DFT results

[r2SCAN+rVV10] 4H-SnS2 in P63mc: density-of-states mass of the electrons = 0.95 mₑ, electron mass in the lightest direction = 0.36 mₑ, electron mass in the heaviest direction = 0.63 mₑ, electrons' distance to the next band at their edge = 0.39 eV, density-of-states mass of the holes = 6.36 mₑ, hole mass in the lightest direction = 0.62 mₑ
[r2SCAN+rVV10] Mg3Ga4Se6S3 in P-3m1: density-of-states mass of the electrons = 0.19 mₑ, electron mass in the lightest direction = 0.14 mₑ, electron mass in the heaviest direction = 0.45 mₑ, electrons' distance to the next band at their edge = 0.32 eV, density-of-states mass of the holes = 3.19 mₑ, hole mass in the lightest direction = 1.38 mₑ
[r²SCAN] Si3P2 in P21/m: density-of-states mass of the electrons = 0.77 mₑ, electron mass in the lightest direction = 0.24 mₑ, electron mass in the heaviest direction = 1.39 mₑ, electrons' distance to the next band at their edge = 0.38 eV, density-of-states mass of the holes = 1.80 mₑ, hole mass in the lightest direction = 0.43 mₑ
[r2SCAN+rVV10] GaTeCl in Pnnm: density-of-states mass of the electrons = 1.43 mₑ, electron mass in the lightest direction = 0.20 mₑ, electron mass in the heaviest direction = 3.71 mₑ, electrons' distance to the next band at their edge = 0.15 eV, density-of-states mass of the holes = 0.72 mₑ, hole mass in the lightest direction = 0.20 mₑ
[r²SCAN] MgZnTe2 in F-43m: density-of-states mass of the electrons = 0.147 mₑ, electron mass in the lightest direction = 0.154 mₑ, electron mass in the heaviest direction = 0.154 mₑ, electrons' distance to the next band at their edge = 0.69 eV, density-of-states mass of the holes = 2.304 mₑ, hole mass in the lightest direction = 0.716 mₑ
[r2SCAN+rVV10] LiCrTeSe in R3m: density-of-states mass of the electrons = 5.82 mₑ, electron mass in the lightest direction = 0.88 mₑ, electrons' distance to the next band at their edge = 0.79 eV, density-of-states mass of the holes = 1.51 mₑ, hole mass in the lightest direction = 0.41 mₑ, hole mass in the heaviest direction = 12.65 mₑ
[r²SCAN] PbPo(BO3)2 in R-3: density-of-states mass of the electrons = 1.97 mₑ, electron mass in the lightest direction = 0.76 mₑ, electron mass in the heaviest direction = 1.40 mₑ, electrons' distance to the next band at their edge = 0.79 eV, density-of-states mass of the holes = 0.86 mₑ, hole mass in the lightest direction = 0.60 mₑ
[r2SCAN+rVV10] NiSe6I2 in P-1: density-of-states mass of the electrons = 1.64 mₑ, electron mass in the lightest direction = 0.32 mₑ, electron mass in the heaviest direction = 8.57 mₑ, electrons' distance to the next band at their edge = 1.54 eV, density-of-states mass of the holes = 2.95 mₑ, hole mass in the lightest direction = 0.81 mₑ
[r²SCAN] hexagonal Li2O2: density-of-states mass of the electrons = 1.37 mₑ, electron mass in the lightest direction = 0.41 mₑ, electron mass in the heaviest direction = 2.62 mₑ, electrons' distance to the next band at their edge = 2.43 eV, density-of-states mass of the holes = 10.20 mₑ, hole mass in the lightest direction = 3.00 mₑ
[r2SCAN+rVV10] anti-Ruddlesden-Popper Ba4Sb2O: density-of-states mass of the electrons = 0.29 mₑ, electron mass in the lightest direction = 0.19 mₑ, electron mass in the heaviest direction = 0.84 mₑ, electrons' distance to the next band at their edge = 0.54 eV, density-of-states mass of the holes = 1.03 mₑ, hole mass in the lightest direction = 0.26 mₑ
[r²SCAN] Ba2InTaO6 in Fm-3m: density-of-states mass of the electrons = 8.70 mₑ, electron mass in the lightest direction = 2.62 mₑ, electron mass in the heaviest direction = 2.62 mₑ, electrons' distance to the next band at their edge = 0.18 eV, density-of-states mass of the holes = 7.10 mₑ, hole mass in the lightest direction = 2.14 mₑ
[r²SCAN] PbV2O6 in P-31m: density-of-states mass of the electrons = 7.64 mₑ, electron mass in the lightest direction = 1.36 mₑ, electrons' distance to the next band at their edge = 0.81 eV, density-of-states mass of the holes = 0.62 mₑ, hole mass in the lightest direction = 0.58 mₑ, hole mass in the heaviest direction = 0.65 mₑ
[r²SCAN] Bi2GeO5 in Cmc21: density-of-states mass of the electrons = 0.62 mₑ, electron mass in the lightest direction = 0.41 mₑ, electron mass in the heaviest direction = 1.57 mₑ, electrons' distance to the next band at their edge = 1.19 eV, density-of-states mass of the holes = 2.77 mₑ, hole mass in the lightest direction = 0.89 mₑ
[r²SCAN] wolframite-type ScTaO4: density-of-states mass of the electrons = 6.59 mₑ, electron mass in the lightest direction = 2.00 mₑ, electron mass in the heaviest direction = 2.98 mₑ, electrons' distance to the next band at their edge = 0.04 eV, density-of-states mass of the holes = 6.23 mₑ, hole mass in the lightest direction = 2.52 mₑ
[r2SCAN+rVV10] RhI3 in C2/m: density-of-states mass of the electrons = 3.37 mₑ, electron mass in the lightest direction = 0.85 mₑ, electron mass in the heaviest direction = 2.79 mₑ, electrons' distance to the next band at their edge = 0.28 eV, density-of-states mass of the holes = 4.36 mₑ, hole mass in the lightest direction = 2.38 mₑ
[r2SCAN+rVV10] Ba2H2BrF in P3m1: density-of-states mass of the electrons = 1.69 mₑ, electron mass in the lightest direction = 0.76 mₑ, electron mass in the heaviest direction = 2.66 mₑ, electrons' distance to the next band at their edge = 0.45 eV, density-of-states mass of the holes = 1.97 mₑ, hole mass in the lightest direction = 0.88 mₑ